DFT results

bcc Na(111)/fluorite-type NiSi2(111); r²SCAN+rVV10; work of separation 1.36 J/m2; minimum interfacial distance 2.88 Å; Φ(Na) − Φ(NiSi2) -2.01 eV
Pm-3m PrCd(111) on C2/m Pt3Si(110); r²SCAN+rVV10; work of separation 3.94 J/m2; minimum interfacial distance 2.72 Å; Φ(PrCd) − Φ(Pt3Si) -2.93 eV
amorphous Al0.6Sc0.4O1.5 on 4H-SiC; r²SCAN with hybrid band edges (remark: a learned potential made the glass; this method failed a lab check: barrier for electrons); electron barrier height 0.941 eV
LaIr5 on InP(110); r²SCAN with HSE06 band edges (remark: this method failed its lab check); n-type Schottky barrier 0.23 eV; p-type Schottky barrier 1.10 eV
film of Ti2N on AlGaN2(000-1); r²SCAN; interfacial energy per unit area (γ_int) -0.01 J/m2
Pt(111)/SrF2(111) (fluorite type) interface; r²SCAN+rVV10 with HSE06 band edges; n-type Schottky barrier 4.71 eV
film of AuPb3 on CdZnTe2(110); r²SCAN with HSE06 band edges (remark: this method failed its lab check); n-type Schottky barrier 0.72 eV; p-type Schottky barrier 0.76 eV
Cd(0001)/SiC(11−20) (4H structure) interface; r²SCAN+rVV10 (remark: this method failed its lab check); work of separation 1.36 J/m2; interfacial work of adhesion (bounded above by 2γ of the metal) 0.92 J/m2; Young–Dupré contact angle 0 deg
Fm-3m Co2MnGa(110) on Im-3m Fe(110); r²SCAN+rVV10; work of separation 5.26 J/m2; minimum interfacial distance 2.38 Å; Φ(Co2MnGa) − Φ(Fe) -0.26 eV
Ti3Mn on amorphous HfO2; r²SCAN (remark: a learned potential made the glass; this method failed a lab check: effective work function on HfO₂); metal gate effective work function 3.599 eV
CdS/ZnMgS (43.75% Zn) heterojunction on a (001) GaAs substrate; HSE06 + SOC; conduction band lineup (Zn0.4375Mg0.5625S measured from CdS) 1.265 eV; valence band lineup (CdS measured from Zn0.4375Mg0.5625S) 0.471 eV; calculated band gap Eg of CdS 2.043 eV; calculated band gap Eg of Zn0.4375Mg0.5625S 3.779 eV
film of Hf2Cu on In2AsP(001); r²SCAN with HSE06 band edges (remark: this method failed its lab check); n-type Schottky barrier -0.23 eV; p-type Schottky barrier 0.98 eV
Pm-3m RuAl(111) on R-3 NiTiO3(0001); r²SCAN+rVV10 (remark: this method failed a lab check: work of separation); work of separation 2.28 J/m2
Cu3Au(111) on NaF(001) (rock salt structure); r²SCAN+rVV10; equilibrium interface separation deq 2.54 Å
monoclinic MoO2(10-1) on a tetragonal AlInP2(100) [zincblende (110)] substrate; r²SCAN+rVV10 with HSE06 band edges (remark: this method failed a lab check: a barrier's change between two metals on one substrate); n-type Schottky barrier 1.28 eV; p-type Schottky barrier 0.90 eV
cubic GaSb(110)/chalcopyrite AgGaTe2(110); r²SCAN+rVV10; work of separation 1.02 J/m2; minimum distance across the interface 2.64 Å; interface dipole energy -0.09 eV
ZnS0.25Se0.125Te0.625/ZnSeTe (56.25% Te) heterojunction on a (001) InP substrate; HSE06 + SOC; conduction band lineup (ZnSe0.4375Te0.5625 measured from ZnS0.25Se0.125Te0.625) 0.010 eV; valence band lineup (ZnS0.25Se0.125Te0.625 measured from ZnSe0.4375Te0.5625) 0.015 eV; calculated band gap Eg of ZnS0.25Se0.125Te0.625 1.868 eV; calculated band gap Eg of ZnSe0.4375Te0.5625 1.893 eV
crystalline TaN/a-ZrO2 interface, interfacial oxygen 4.5 nm⁻²; r²SCAN with HSE06 band edges (remark: a learned potential made the glass; doubtful); p-type Schottky barrier 3.131 eV
crystalline Ta3TiC4 on amorphous ZrO2 with 4.5 O/nm² between them; r²SCAN (remark: a learned potential made the glass); separated-electrode WF 5.172 eV
film of Ga on AlAs(001); r²SCAN with HSE06 band edges (remark: this method failed a lab check: a barrier's change between two contacts on one III–V crystal; this method failed a lab check: a barrier's change between two nitrides or other such compounds on Si or Ge); n-type Schottky barrier 0.99 eV; p-type Schottky barrier 1.01 eV
monoclinic ScTaO4(11-1)/orthorhombic AgCu2PS4(010); r²SCAN+rVV10; work of separation 0.60 J/m2; minimum interfacial distance 2.02 Å; interface dipole potential -0.08 eV
film of Pd2B on Ge(100); r²SCAN with HSE06 band edges (remark: this method failed its lab check); n-type Schottky barrier 0.56 eV; p-type Schottky barrier 0.10 eV
Ta(110)/TiO2-ended BaTiO3(001) (cubic perovskite type) interface; r²SCAN+rVV10 with HSE06 band edges; n-type Schottky barrier 0.06 eV
Ba0.5Sr0.5HfO3/PbSnO3 on PbHf0.75Sn0.25O3(001); a dielectric-dependent hybrid + SOC (remark: this method failed a lab check: barrier for electrons); conduction band lineup (PbSnO3 measured from Ba0.5Sr0.5HfO3) -2.116 eV